Simulation summary

compound; space group; method; remark; calculated direct band gap [eV]
trigonal HfTiSnO₆; P312; HSE06; -; 4.122
In4Al2PBi5; P3m1; PBE0; doubtful; 0.208